First-principles data

## Pb3Pt4Ti4Si in Amm2
r2SCAN+SOC results
remark: doubtful: it includes the strain energy of another functional's geometry
formation energy: -0.71 eV per atom

## AgZr2Hf in P4/mmm
r2SCAN results
remark: doubtful
Drude plasma energy (along c): 2.531 eV
resistivity times mean free path, ρλ (along c): 30.72 10⁻¹⁶ Ω m²

## Al4Ga3ZnY2 in P-4m2
r2SCAN results
density: 4.933 g/cm³
mean distance to the nearest neighbour: 2.640 Å
lattice constant a: 4.160 Å
lattice constant c: 10.90 Å
mean distance from the Y site to its 16 nearest neighbours: 3.306 Å

## PtS2Cl2 in C2/m, ε_[010] = +1.6%, uniaxial
rVV10 results
volume: 21.4 Å³ per atom

## GaIn4P3Sb2 in R3m, (11-20) plane strained biaxially by +0.8%
HSE06 results
volume: 28.5 Å³ per atom

## NaBrCl2 in P6_3/mmc
mTASK results
hole mass (harmonic mean over directions): 2.396 m_e

## ZrHf3O2S2 in P3m1
MACE-MPA-0 (machine-learned potential) results
bulk modulus: 180 GPa

## Mn4Ca2N2AsP in Amm2
LDA results
remark: not the ground state; doubtful: it includes the strain energy of another functional's geometry
energy of mixing from CaMn2NP and CaMn2NAs in the Cmcm structure: -2.003 meV/atom

## Cu4RhTa in F-43m
PBEsol+DMFT results
largest lasting moment of a d shell in the paramagnet: 0.000 μB
largest instantaneous moment of a d shell: 1.195 μB
mass enhancement of the quasiparticles: 1.025

## AuSc3Y3Si2 in P-62m
LDA results
calculated band gap: 0.00 eV

## Ru3W5 in P-4m2
PBEsol results
lowest optical phonon at the zone centre (negative if imaginary): 84.26 cm⁻¹

## SnInSe3 in P-31m
r2SCAN+D3(BJ) results
formation energy: -0.48 eV per atom

## Y3As2Bi in P-3m1, +1.6% biaxial strain in the (0001) plane
HSE06 results
calculated band gap: 0.00 eV

## Mo2Ti3Si2C7 in R3m, (0001) biaxial strain, ε∥ = -2.25%, ε⊥ = 0
HSE12 results
calculated band gap: 0.00 eV

## Ag4NaCl5 in I4/mmm, ε_[001] = +1.5%, uniaxial
HISS+SOC results
calculated band gap: 3.28 eV

## Al3Ir2Mg in P4/mmm
MACE-MPA-0 (machine-learned potential) results
volume: 15.4 Å³ per atom

## MoN2F4 in P-1, pressure: 4 GPa
rVV10 results
largest spin moment on one atom: 1.210 μB

## BiAuKCs in Ama2
r2SCAN results
formation energy: -0.52 eV per atom

## GaZnRhIr in F-43m
MACE-MPA-0 (machine-learned potential) results
shear modulus (Hill average): 81.65 GPa
Young's modulus (Hill average): 215.2 GPa
elastic constant C11: 277.9 GPa
elastic constant C12: 156.0 GPa
elastic constant C44: 99.29 GPa
Poisson's ratio (Hill average): 0.318

## MgInBr2Cl in P4/mmm
LDA results
lowest optical phonon at the zone centre (negative if imaginary): -37.13 cm⁻¹

## Al2AgBa in R-3m
PBEsol results
remark: doubtful
Drude plasma energy (in the basal plane): 4.991 eV
Drude plasma energy (along c): 3.120 eV

## GaAl3As3Sb in Amm2
PBEsol results
bulk modulus: 65 GPa

## In3P2Sb in P-4m2
PET-MAD-S 1.6+D3(BJ) (machine-learned potential) results
formation energy: -0.27 eV per atom

## GaCl2I in C2/m, pressure: 6 GPa
HSE06+D3 results
lattice constant a: 10.96 Å
lattice constant b: 6.574 Å
lattice constant c: 6.836 Å
density: 4.310 g/cm³
mean distance to the nearest neighbour: 2.233 Å
shortest distance from I to its first shell of neighbours: 2.437 Å